Computed values

According to DFT-r2SCAN, CaAgAsO4 (Cmcm) has a c-axis hole effective mass of 1.0 m_e, a mh* along b of 1.7 m_e and a hole effective mass along [100] of 7.2 m_e.
At the DFT-r2SCAN level, Li₄P₂O₈·4H₂O (P2₁/c, #14) shows a stiffness coefficient c46 of -1.4 GPa.
According to DFT-r2SCAN, Y₅AgZn₂ (I4/mcm, #140) has a magnetic moment of 0.0 μ_B/atom.
At the DFT-r2SCAN level, Ca₄PdAu (C2/c, #15) shows an electric field gradient Vzz at Pd of -6.94 ×10²¹ V/m², an EFG asymmetry (Pd) of 0.66, a magnitude of the Pd quadrupole coupling constant of 111 MHz and a max. NQR freq. (Pd) of 31.0 MHz.
According to DFT-r2SCAN, Mg4PdAl (I422) has an Im ε_inter at ħω = 3 eV of 7.1 and an Im ε_inter at ħω = 5 eV of 2.5.
According to r2SCAN+U, Ca₂Cr₂O₇ (C2/m, #12) has an electron effective mass along a direction 4° from [101] of 4.8 m_e, an electron effective mass along b of 7.1 m_e and an electron effective mass along a direction 17° from [10−1] of 9.8 m_e.
At the DFT-r2SCAN level, BaIn₂P₂ (P2₁/m, #11) shows a r2SCAN gap without SOC of 0.71 eV.
At the DFT-r2SCAN level, Ba₃Ca₅ (R-3m, #166) shows a DOS(EF) of 0.84 per eV per atom.
According to DFT-r2SCAN, TiPt₆In (P4/mmm, #123) has an abs. cross section per particle volume (small sphere in water, 400–700 nm) of 8.3 μm²/μm³ and an abs. cross section per particle volume (small sphere in water, 700–1350 nm) of 2.7 μm²/μm³.
According to DFT-r2SCAN, Na3MoN3 (Cc) has an electron occupation of the 4d subshell per molybdenum atom of 3.9, a band center ε_4d − E_VBM of occupied Mo states of -3.43 eV, an electron occupation of the 2p subshell per nitrogen atom of 4.2 and a band center ε_2p − E_VBM of occupied N states of -1.88 eV.
At the DFT-r2SCAN level, ZrTi₂Se₄ (C2/m, #12) shows a plasma frequency of 1.77 eV, an RMS Fermi velocity of 2.63 ×10⁵ m/s, a resistivity–mean free path product (ρλ) of 43.1 ×10⁻¹⁶ Ω m², a lowest plasma frequency ωp of 0.98 eV, a largest principal value of ωp of 2.44 eV and a ρλ along the most favorable axis of 23.4 ×10⁻¹⁶ Ω m².
At the DFT-r2SCAN level, Pd₂CuAl₃ (P4/mmm, #123) shows an electron occupation of the 4d subshell per palladium atom of 9.4, a mean energy of the filled palladium 4d states measured from the Fermi level of -4.31 eV, an electron occupation of the 3d subshell per copper atom of 9.7, a mean energy of the filled copper 3d states measured from the Fermi level of -4.22 eV, an electron occupation of the 3p subshell per aluminum atom of 2.3 and a mean energy of the filled aluminum 3p states measured from the Fermi level of -4.49 eV.